Computed values

Ba2Pd6ZnB (R-3m) by r²SCAN -> ωp 3.15 eV, √⟨v_F²⟩ 4.81 ×10⁵ m/s, resistivity–mean free path product (ρλ) 25.0 ×10⁻¹⁶ Ω m², minimum unscreened plasma frequency 2.96 eV, maximum plasma energy ħω_p 3.25 eV, ρλ product along the best axis 24.5 ×10⁻¹⁶ Ω m²
Fr2Hf(BO3)2 (R-3m) by r2SCAN + spin-orbit coupling -> energy separation of the spin-split valence bands 0.00 meV, valence-band spin-splitting constant 0.00 eV Å, spin splitting ΔCB 0.00 meV, conduction-band spin-splitting coefficient α 0.00 eV Å